Simulation summary

When the (31-1) face of monoclinic N2 Zr5 (C2/c) is calculated with r2SCAN, the E_surf is 2.14 J/m².
When the (0001) face of hexagonal Al3 Ir1 (P63/mmc) is calculated with r2SCAN, the E_surf is 1.52 J/m².
When the (111) face of tetragonal In1 P1 Pd5 (P4/mmm) is calculated with r2SCAN, the E_surf is 1.48 J/m².
We ran r2SCAN on the (102) face of tetragonal As4 Cd1 Si2 Zn1 (I-4) and found that its E_surf is 0.71 J/m².
When the (103) surface of Sc4HfN5 (Immm) is calculated with LDA, the E_surf is 2.11 J/m².
When the (112) face of tetragonal Ge2 Mn2 Y1 (I4/mmm) is calculated with r2SCAN, the E_surf is 1.25 J/m².
When the (310) surface of Ga3AsTe3 (Cm) is calculated with r2SCAN+rVV10, the E_surf is 0.57 J/m².
We ran r2SCAN on the (123) surface of Ta5Ru6Rh (Immm) and found that its E_surf is 2.49 J/m².
We ran r2SCAN+rVV10 on the (10-1) face of monoclinic I3 N1 Nd2 (C2/m) and found that its E_surf is 0.17 J/m².
When the (201) face of FeSi-type ZrSb is calculated with r2SCAN, the E_surf is 1.20 J/m².
When the (010) face of orthorhombic O7 Ti2 Zn3 (Cmc21) is calculated with r2SCAN, the E_surf is 1.05 J/m².
When the (001) face of D8m W5Si3 is calculated with LDA, the E_surf is 2.67 J/m².